According to DFT (r2SCAN), Ag1 Cu1 S4 W1 (I222) has a modulus of rigidity of 13 GPa and a Young's modulus E of 33 GPa. According to DFT (r2SCAN), C2 Cl3 S1 Zr4 (P-3m1) has a modulus of rigidity of 28 GPa and a Young's modulus E of 70 GPa. At the DFT (r2SCAN) level, BaInI3 (Pnma) shows a modulus of rigidity of 7 GPa and a Young's modulus E of 17 GPa. According to DFT (r2SCAN), Al2 P2 S1 Zn1 (Pmn2_1) has a modulus of rigidity of 46 GPa and a Young's modulus E of 116 GPa. According to DFT (r2SCAN), Co2 Hf1 Si1 (P6_3/mmc) has a modulus of rigidity of 129 GPa and a Young's modulus E of 323 GPa. At the DFT (r2SCAN) level, ZrCo2Be2 (C2/m) shows a modulus of rigidity of 58 GPa and a Young's modulus E of 153 GPa. At the DFT (r2SCAN) level, Bi1 Ga16 Y7 (P6/mmm) shows a modulus of rigidity of 53 GPa and a Young's modulus E of 129 GPa. According to DFT (r2SCAN), L21 MgNi2Sn has a modulus of rigidity of 55 GPa and a Young's modulus E of 144 GPa. At the DFT (r2SCAN) level, Nowotny–Juza LiZnAs shows a modulus of rigidity of 47 GPa and a Young's modulus E of 112 GPa. According to DFT (r2SCAN), Ac1 Li1 Mg1 N2 (P2/m) has a modulus of rigidity of 60 GPa and a Young's modulus E of 151 GPa. According to r2SCAN+rVV10, H3 I1 Li2 O6 (P2_1/m) has a modulus of rigidity of 27 GPa and a Young's modulus E of 69 GPa. According to DFT (r2SCAN), GaZr4P2Te4 (Pmma) has a modulus of rigidity of 28 GPa and a Young's modulus E of 69 GPa.